{"formula": "reaction Ir(EtCp)(cod)* + O* → Ir(cyclo[CCH2CH2CHCHCH2CH2CH])(EtCp)* + OH* on Ir(211)", "case": "cod: 1,5-cyclooctadiene", "xc": "harmonic transition-state theory on rev-vdW-DF2", "remark": "this method missed its lab check on barriers; an adsorbate's ring lies on the surface, and has nearly left its metal; the barrier may be far too high, as the path may not begin at the reactant's lowest pose", "base-10 logarithm of the per-site forward rate constant in s⁻¹ at 200 °C and unit coverages": 4.2, "base-10 logarithm of the per-site forward rate constant in s⁻¹ at 300 °C and unit coverages": 5.7, "base-10 logarithm of the per-site forward rate constant in s⁻¹ at 400 °C and unit coverages": 6.8, "log10 k_b (s⁻¹ per site, unit coverages) at 300 °C": -6.4}
{"formula": "(1̄11) facet of monoclinic HfO₂ hydroxylated to 2.3 terminal and 2.3 bridging OH sites per nm²", "case": "band of the rock of CH3 bonded to C (mixed with the twist of CH2 bonded to C and Zn; the lower in wavenumber of 2 such; 2 modes per cell) at the reacting site after the step O-H* + ZnEt2 → O-ZnEt* + C2H6, A_cell = 1.3 nm²", "xc": "r²SCAN+rVV10", "remark": "the product may have lower forms", "band composition (share of the assigned motion) [%]": 52}